Simulation summary

Calculations on the recoil ejection of CuH from the surface of (111)-oriented copper with 18.2 × 10¹⁴ hydrogen atoms/cm² added to its bare surface (outward-normal kick to the whole CuH group incl. shared ligands, 9 Cu-Cu, 2 Cu-H and 2 H-Cu bonds to the surface, Cu 0.85 Å below the highest atom, 0.66 nm² cell, 0 K) with RPBE on r2SCAN geometries (remark: the same calculation in r2SCAN missed its lab check on differences between elements' cohesive energies) yield an energy required to fully detach neutral CuH without re-optimisation of either fragment of 3.36 eV.
Calculations on the recoil ejection of O from the surface of uncovered amorphous Al2O3 surface (O atom 0.71 Å below the topmost atom, with 3 O-Al bonds to the surface, recoil along the outward surface normal, 1.11 nm² cell, 0 K) with r2SCAN+rVV10 on r2SCAN geometries (remark: not checked against measurements; a learned potential made the glass) yield an E_removal (neutral O to infinite separation, unrelaxed) of 9.27 eV.
With r²SCAN, we obtain for the recoil ejection of Al from the surface of bare (110) face of Al (outward normal kick, Al site with 11 Al-Al bonds to the surface, 1.28 Å down from the uppermost atom, 0.90 nm² surface cell at 0 K) (remark: this method missed its lab check on differences between elements' cohesive energies) an E_removal (neutral Al to infinite separation, unrelaxed) of 4.32 eV.
With r²SCAN, we obtain for the recoil ejection of Cl from the surface of initially bare Ge(100), with buckled dimers (p(2×2)), then modified (added HCl: 6.3 per nm²) (kick along the outward normal to the Cl atom, which has 1 Cl-Ge bond to the surface and is outermost, 1.28 nm² cell at 0 K) (remark: this method missed its lab check on differences between elements' cohesive energies) an E_removal (neutral Cl to infinite separation, unrelaxed) of 3.79 eV.
With r²SCAN, we obtain for the recoil ejection of HfF from the surface of monoclinic HfO2(-111) after fluorination to a coverage of 18.3 F/nm² (outward-normal kick to the whole HfF group incl. shared ligands, 3 Hf-O, 3 Hf-F and 1 F-Hf bonds to the surface, Hf 2.23 Å below the highest atom, 1.31 nm² cell, 0 K) (remark: not checked against measurements) an energy required to fully detach neutral HfF without re-optimisation of either fragment of 19.29 eV.
With HSE06 on r2SCAN geometries, we obtain for the recoil ejection of SiO from the surface of Si0.5Ge0.5(100)-(2×1) with one H on each dimer atom, then O added at 0.8 per nm² (SiO with its shared ligands kicked outward normal to the surface, its Si bonded to 3 surface Ge atoms and its O atoms making 1 bonds to surface Si, Si 2.83 Å under the uppermost atom, 1.22 nm², 0 K) (remark: not checked against measurements) an energy required to fully detach neutral SiO without re-optimisation of either fragment of 7.63 eV.
With HSE06 on r2SCAN geometries, we obtain for the recoil ejection of Cl from the surface of rearranged form of amorphous SiO2 with free OH, then modified (added HCl: 0.7 per nm²) (kick along the outward normal to the Cl atom, which has 1 Cl-Si bond to the surface and lies 0.33 Å below the highest atom, 1.45 nm² cell at 0 K) (remark: not checked against measurements; a learned potential made the glass) an E_removal (neutral Cl to infinite separation, unrelaxed) of 5.02 eV.
Calculations on the recoil ejection of SiF from the surface of fluorine-modified silicon (100) (starting surface: clean, p(2×2) asymmetric dimers, amount added: 5.1 atoms/nm²) (COM kick to SiF along the outward normal, 3 Si-Si bonds to slab, group's Si at depth 1.51 Å from topmost atom, A_cell = 1.18 nm², T = 0 K) with r2SCAN+rVV10 on r2SCAN geometries (remark: the same calculation in r2SCAN missed its lab check on differences between elements' cohesive energies) yield an energy required to fully detach neutral SiF without re-optimisation of either fragment of 6.32 eV.
Calculations on the recoil ejection of F from the surface of initially bare MgO(100), then modified (O replaced by 2 F: 5.7 per nm²) (kick along the outward normal to the F atom, which has 3 F-Mg bonds to the surface and is outermost, 1.41 nm² cell at 0 K) with r2SCAN+rVV10 on r2SCAN geometries (remark: not checked against measurements) yield an E_removal (neutral F to infinite separation, unrelaxed) of 7.71 eV.
With RPBE on r2SCAN geometries, we obtain for the recoil ejection of ZnCl from the surface of rearranged amorphous InGaZnO4 with OH, then modified by adding 5.2 HCl per nm² (kick along the outward surface normal applied to ZnCl as a unit, 1 Zn-O and 2 Zn-Cl surface bonds, Zn 1.47 Å beneath the topmost atom, 1.16 nm² supercell, T = 0 K) (remark: not checked against measurements; a learned potential made the glass) an energy required to fully detach neutral ZnCl without re-optimisation of either fragment of 4.83 eV.
Calculations on the recoil ejection of GaCl3 from the surface of initially bare GaAs(110), then modified (added Cl: 8.9 per nm²) (kick along the outward normal to the group GaCl3 as a whole, which has 1 Ga-Cl bond to the surface and whose Ga lies 1.78 Å below the highest atom, 1.35 nm² cell at 0 K) with PBEsol on r2SCAN geometries (remark: not checked against measurements) yield an energy required to fully detach neutral GaCl3 without re-optimisation of either fragment of 0.82 eV.
Calculations on the recoil ejection of MoF from the surface of (110)-oriented molybdenum with 7.2 × 10¹⁴ fluorine atoms/cm² added to its bare surface (outward-normal kick to the whole MoF group incl. shared ligands, 10 Mo-Mo, 1 Mo-F and 2 F-Mo bonds to the surface, Mo 1.40 Å below the highest atom, 0.84 nm² cell, 0 K) with PBEsol on r2SCAN geometries (remark: the same calculation in r2SCAN missed its lab check on differences between elements' cohesive energies) yield an energy required to fully detach neutral MoF without re-optimisation of either fragment of 10.03 eV.